transition-state theory on RPBE with r²SCAN+rVV10's prefactor gives a single Rh adatom at a close-packed step of Pt(100) (remark: the same calculation in r2SCAN+rVV10 missed its lab check on barriers; functionals disagree on its spin) a hopping rate per path for step descent at 25 °C of 2.2e-07 s⁻¹, a hopping rate per path for step descent at 100 °C of 0.0016 s⁻¹, a hopping rate per path for step descent at 250 °C of 40 s⁻¹ and a hopping rate per path for step descent at 400 °C of 11000 s⁻¹.
transition-state theory on RPBE with r²SCAN+rVV10's prefactor predicts that a single Sn atom adsorbed at an A-type, square-microfaceted step of Ag(111) (remark: the same calculation in r2SCAN+rVV10 missed its lab check on barriers) has a hopping rate per path for step descent at 25 °C of 69000 s⁻¹, a hopping rate per path for step descent at 100 °C of 2e+06 s⁻¹, a hopping rate per path for step descent at 250 °C of 9.1e+07 s⁻¹ and a hopping rate per path for step descent at 400 °C of 7.6e+08 s⁻¹.
transition-state theory on RPBE with r²SCAN+rVV10's prefactor predicts that a single Ti adatom at a close-packed step of Ir(100) (remark: the same calculation in r2SCAN+rVV10 missed its lab check on barriers) has a hopping rate per path for step descent at 25 °C of 5.3e-12 s⁻¹, a hopping rate per path for step descent at 100 °C of 3.2e-07 s⁻¹, a hopping rate per path for step descent at 250 °C of 0.092 s⁻¹ and a hopping rate per path for step descent at 400 °C of 97 s⁻¹.
transition-state theory on RPBE with PBEsol's prefactor gives a single Fe adatom at a B step (with a triangular microfacet) of Rh(111) (remark: the same calculation in r2SCAN+rVV10 missed its lab check on barriers) a hopping rate per path for step descent at 25 °C of 170 s⁻¹, a hopping rate per path for step descent at 100 °C of 19000 s⁻¹, a hopping rate per path for step descent at 250 °C of 4.1e+06 s⁻¹ and a hopping rate per path for step descent at 400 °C of 8.1e+07 s⁻¹.